{"compound": "alpha-quartz silica", "space_group": "P3_221", "system": "Si vacancy paired with substitutional C on the Si site (V(Si)–C(Si)), charge -3, spin 1/2, about C1 symmetry, nucleus: Si with 4 O at 1.60 to 1.62 Å, part of the defect, 4.0 Å from the atom with the most spin", "method": "HSE06", "remark": "HSE06, which gave the structure, may spread the hole too far", "net spin on the atom (in its Voronoi cell) [electrons]": 0.000}
{"compound": "a-In-Ga-O (cation ratio In:Ga = 1:1)", "system": "In atom (with a share of the trapped electrons; neighbours O at 2.13, 2.14, 2.16, 2.31 and 2.61 Å; nearest metal In at 2.96 Å; 3.09 Å from the defect) at interstitial H (charge -1; as a hydroxyl; nearest metals In at 2.4 Å, In at 2.5 Å, Ga at 2.8 Å, In at 2.9 Å and In at 3.0 Å)", "method": "r²SCAN", "remark": "such values missed their lab check, which had only other elements; a learned potential made the glass; it may ionize in a larger cell; metals trap two of the electrons, and in HSE06 such forms are almost never as stable as charge +1; includes a lasting rearrangement of the glass", "quadrupole coupling C_Q of ¹¹⁵In [MHz]": 242, "field-gradient asymmetry η": 0.42}